Crystal  Case  Method  Remark  Result
hydroxylated m-HfO2(-111) with 2.3 terminal and 2.3 bridging OH groups per nm²  band of the O-H stretch of OH bonded to two Hf (the higher in wavenumber of 2 such; one mode per cell) at the reacting site after the step O-HfCl3* + H2O → O-HfCl2(OH)* + HCl (earlier: HfCl4 binds at O-H and loses Cl as HCl), cell area 1.3 nm²  rev-vdW-DF2  such values missed their lab check in r2SCAN+rVV10; the product may have lower forms  harmonic wavenumber 3647 cm-1
clean Si(001)-2×1  band of the bend of SiH bonded to two Cl and Ge (the lower in wavenumber of 2 such; one mode per cell) at the reacting site after the step SiH2Cl2(g) → SiHCl2* + H* (at the two atoms of one dimer (bare Si and bare Ge)), 2.4 nm² cell  rev-vdW-DF2  the product may have lower forms  harmonic wavenumber 704 cm-1
4H-carborundum  C-H pair (C_{i}–H_{i}), 4H polytype, charge 0, Cs symmetry, local vibrational mode: the 6th highest of 7  DFT-r2SCAN  may lie within the host's longitudinal optical band  harmonic wavenumber 986 cm-1; vibrational frequency in the harmonic approximation with the defect's C labelled as ¹³C rather than ¹²C 966 cm-1
α-quartz silicon(IV) oxide  N interstitial (N_{i}), charge -1, C1 symmetry, local vibrational mode: the only one, mainly a stretch of O-N, in a phonon gap  RPBE at r²SCAN's lattice  its lab check passed, but had no case like this  harmonic wavenumber 959 cm-1